Formula; Symmetry; System; Functional; Remark; Computed band gap [eV]; experimental value
ZrTa5; P2/m; -; r2SCAN; -; 0.00; -
NbRh; P4/mmm; -; HISS; -; 0.00; band gap = 0 eV (L1_0, a metal, no gap)
LaNiON; Pmmm; -; HSE06; -; 0.00; -
Zn4SSe3; P3m1; (0001) in-plane biaxial strain of -1.5%, no out-of-plane cell relaxation; GW (G0W0@HSE06); -; 3.12; -
V3NbC4; Pm-3m; -; PBEsol+DMFT; -; 0.00; -
GaInSc2N4; P4mm; -; HSE06; -; 1.42; -
Nb3V; Fm-3m; with the lattice vectors of TiNb3; vdW-DF-cx; -; 0.00; -
PtGe3S4Se2Te2; P1; -; B3PW91; doubtful; 0.96; -
Ta5Pt; C2/m; +0.75% biaxial strain in the (100) plane; optB88-vdW; -; 0.00; -
TaLaBa2O6; Fm-3m; -; PBEsol; -; 3.50; -
Pd3Nb; P63/mmc; -; PBEsol; -; 0.00; -
VAlO4; F-43m; -; LC-ωPBE; -; 10.62; -
PoGa2S4; I4/m; (001) in-plane biaxial strain of +3.6%, no out-of-plane cell relaxation; RS-DDH; -; 2.77; -
Na4H4TeS3; P1; -; vdW-DF3-opt2; -; 0.72; -
Pt4S2Se5Te; P3m1; -; r²SCAN+rVV10; -; 0.00; -
Sc2CuIn; P4/mmm; at 1 GPa; HSE03; -; 0.00; -
RuCoMo2W; Fmm2; -; HSE06; -; 0.00; -
Pt2ZrS3Se3; P3m1; -; r²SCAN+D3(BJ); -; 0.54; -
In3Al2P3As2; R3m; at 6 GPa; HSE06; -; 1.47; -
fluorite-type CoSi2; Fm-3m; -1% equibiaxial strain in (001); HSE06; -; 0.00; -
Ga3Nb; I4/mmm; -; HSEsol; -; 0.00; -
In3Al2AsN2P2; Cm; -; HISS+SOC; doubtful: so small a gap may close between the k-points; 0.06; -
CdZnHgMgTe4; Cm; -; GLLB-SC; -; 1.17; -
LuBa2O3Cl; P4/nmm; -; HSE06; -; 4.86; -
InAlB2N4; Pm; -; GW (G0W0@r²SCAN); -; 3.56; -
Mg6SeO5; P31m; -; HSE06; -; 4.19; -
Cs2BiOF5; I4mm; -; GW (G0W0@r²SCAN); -; 5.20; -
Ni4Mg3In5; P-43m; -; OFR2; -; 0.00; -
YTeF; P4/nmm; -; TASK; -; 1.20; -
V2W2O11; R-3m; -; HSE06+D3; -; 1.79; -
Al3GaP3Sb; Amm2; -; WC; -; 0.37; -
CSi3; Pmmn; -; PBEsol; -; 0.00; -